tetragonal Ti2GeO6 (001) [No. 136], 13.2 Å thick film | DFT-PBEsol | calculated band gap 1.34 eV
orthorhombic InTiF5 (010) [No. 44], 13.4 Å thick film | HSE12 | electron affinity 5.01 eV
A15 V3Co, vanadium-site Ge (Ge_V), 1-in-24 replacement | PET-MAD-S 1.6 (machine-learned potential) | substitution energy 0.06 eV
Ge7Si4C3 [R3m] | DFT-PBEsol | density of states within about 0.4 eV of the Fermi level 0.131 states/eV per atom
orthorhombic InGa2Al5N8 [No. 21], neutral Al antisite on the Ga site (Al_Ga), 32 atoms per supercell, pure elements as reference | DFT-PBEsol | defect formation energy -1.75 eV
orthorhombic Ta5NbW6 (001) [No. 71], 13.6 Å thick film | DFT (LDA) | density of states within about 0.2 eV of the Fermi level 0.813 states/eV per atom
Pd7Ni [Fm-3m], neutral H interstitial, 32-atom cell | DFT (r2SCAN) | largest shift of a host atom 0.048 Å
TaCr2 [Fd-3m], Fe substituting for Ta, 1 in 8 | DFT-PBEsol | substitution energy 1.39 eV
tetragonal Hf2TiCrN4 [No. 119] | DFT-PBEsol | energy of formation -1.51 eV per atom
LaZn2GaAl, (100) slab, thickness ≈ 10 Å, indexed as {100} in the underlying tetragonal cell, Sn substituted for the outermost Al | DFT-PBEsol | mean distance to the nearest neighbour 2.655 Å | height between the outermost atoms 8.976 Å | distance from a replaced site to the nearest atom of the rest of the film 2.693 Å
Heusler NbNi2Sn, Sn-site Ga (Ga_Sn), 1-in-8 replacement | optPBE-vdW (remark: doubtful) | density of states within about 0.4 eV of the Fermi level 0.608 states/eV per atom
rock-salt ScS, S-site F (F_S), 1-in-16 replacement | DFT-PBEsol (remark: doubtful) | substitution energy -0.39 eV
WMo2S3Te3 [Cm], sheet, 1 layer | rVV10 | hole mass (harmonic mean over directions) 4.681 m_e
tetragonal Y3Pt2Ni (101) [No. 123], 13.0 Å thick film | HISS | work function 3.58 eV
tetragonal NbRu2Fe (110) [No. 123], 11.0 Å thick film | DFT-PBEsol | work function 4.71 eV
tetragonal AuAl8 (110) [No. 139], 12.0 Å thick film | DFT (LDA) (remark: doubtful: it includes the strain energy of another functional's geometry) | surface energy 1.11 J/m²